At the r2SCAN+rVV10 level, one Li atom on free-standing pristine graphene sheet under 2% biaxial tension (at the site where it adsorbs) (remark: the spin state depends on the k-mesh) shows a m_Hirshfeld(Li) of 0.00 μ_B and a net magnetic moment (spin) of 0.0 μ_B.

At the dielectric-dependent r2SCAN hybrid on r2SCAN geometries level, Cu on Si's site at the Si core of the Lomer edge dislocation in cubic SiC (No. 216) (Burgers vector 1/2⟨110⟩, line along ⟨110⟩, glide plane (001), core structure: 5/7 ring, one defect per 12.3 Å of line) (remark: the same calculation in r2SCAN missed its lab check in Si; the crystal between the cell's cores is strongly sheared) shows a defect–dislocation binding energy at midgap E_F, q = -1 at the core and q = 0 in the bulk, positive for attraction of 1.24 eV.